Calculated properties

V_O–2H complex near the interface of a-Al2O3 on a-InGaZn4O7, z = 0.1 Å into amorphous Al2O3, with z = 0 at interface 1 by HSE06 hybrid DFT (remark: one site in one model; shallow levels aren't counted; the passivant doesn't stay bonded at the defect) → stable charge with the Fermi level at the VBM of amorphous InGaZn4O7 4 e, stable charge with the Fermi level at the CBM of amorphous InGaZn4O7 2 e
interstitial O near the interface of amorphous HfO2 on amorphous InGaZn4O7, 2.8 Å into the amorphous InGaZn4O7 from interface 1, bonded to 1 In + 1 O + 1 Zn at charge +1, bonded to 1 Ga + 3 Zn at charge -2 by HISS (remark: one site in one model; shallow levels aren't counted; its depth differs with its charge) → stable charge with the Fermi level at the VBM of amorphous InGaZn4O7 1 e, stable charge with the Fermi level at the CBM of amorphous InGaZn4O7 -2 e